Simulation summary

ωB97X-D3(BJ) run on gas-phase silylation MoH2Cp2 + SiH2Cl2 → MoH(SiHCl2)Cp2 + H2 finished: Δ‡S at 298 K and 1 bar (singlet PES, referenced to separated reactants) = -156.9 J/(mol K), ZPVE term in the enthalpy barrier for the singlet channel with respect to infinitely separated reactants = -7.7 kJ/mol
ωB97X-D3(BJ) run on gas-phase reaction Ru(C2H5)Cp(CO) + Si(OH)(CH3)(OSiH3)2 → RuH(OSi(CH3)(OSiH3)2)(C2H5)Cp(CO), second reactant: a molecular model of a silanol beside a methyl; surface modeled: a low-k organosilicate finished: Δ‡S at 298 K and 1 bar (singlet PES, referenced to separated reactants) = -212.0 J/(mol K), ZPVE term in the enthalpy barrier for the singlet channel with respect to infinitely separated reactants = -1.0 kJ/mol